V4PdPt5 in P4/mmm was studied in r²SCAN with spin–orbit coupling, where its magnetocrystalline anisotropy constant equals -1.53 MJ/m³ and its MAE equals -0.34 meV per magnetic atom.
Within r²SCAN with spin–orbit coupling, orthorhombic Ti-V-Mn compound TiV5Mn6 in Cmmm is found to have a magnetocrystalline anisotropy constant of 0.038 MJ/m³ and a MAE of 0.0034 meV per magnetic atom.
Within r²SCAN with spin–orbit coupling, cubic Cs2LiMoF6 (cesium lithium molybdenum fluoride) in Fm-3m is found to have a magnetocrystalline anisotropy constant of -0.0076 MJ/m³ and a MAE of -0.0077 meV per magnetic atom.
rhombohedral Sc-Mn-Rh compound Sc3MnRh4 in R-3m was studied in r²SCAN with spin–orbit coupling, where its magnetocrystalline anisotropy constant equals -0.039 MJ/m³ and its MAE equals -0.031 meV per magnetic atom.